Simulation summary

* FeOsSi4 [Cmce], temperature: 300: Boltzmann equation in the hybrid HSE06 Tr(κph)/3 at room temperature at the HSE06 level 19.83 W/(m K), smallest eigenvalue of κ_lat (HSE06, phonon BTE, T = 300 K) 19.22 W/(m K), κL anisotropy (max/min) at room temperature from the HSE06 phonon BTE 1.08, HSE06 average phonon linewidth-to-frequency ratio at room temperature 0.4 %, relative coherence contribution to the lattice thermal conductivity at room temperature (BTE, HSE06) 1.92 %
* Cs2RbGaOS2 [P2_1/c], temperature: 300: Boltzmann equation in the hybrid HSE06 Tr(κph)/3 at room temperature at the HSE06 level 0.36 W/(m K), smallest eigenvalue of κ_lat (HSE06, phonon BTE, T = 300 K) 0.32 W/(m K), κL anisotropy (max/min) at room temperature from the HSE06 phonon BTE 1.23, average phonon linewidth-to-frequency ratio at room temperature from the Boltzmann transport equation with HSE06 7.50 %, relative coherence contribution to the lattice thermal conductivity at room temperature (BTE, HSE06) 45.71 %
* InGa5N6 [P-4m2], temperature: 300: Boltzmann equation in the hybrid HSE06 Tr(κph)/3 at room temperature at the HSE06 level 96.7 W/(m K), smallest eigenvalue of κ_lat (HSE06, phonon BTE, T = 300 K) 60.86 W/(m K), κL anisotropy (max/min) at room temperature from the HSE06 phonon BTE 1.88, average phonon linewidth-to-frequency ratio at room temperature from the Boltzmann transport equation with HSE06 0.20 %, relative coherence contribution to the lattice thermal conductivity at room temperature (BTE, HSE06) 0.15 %
* Cs4AgNi2AuO8 [Cm], temperature: 300: Boltzmann equation in the hybrid HSE06 (remark: without scattering by spins) Tr(κph)/3 at room temperature at the HSE06 level 1.88 W/(m K), smallest eigenvalue of κ_lat (HSE06, phonon BTE, T = 300 K) 0.54 W/(m K), κL anisotropy (max/min) at room temperature from the HSE06 phonon BTE 7.95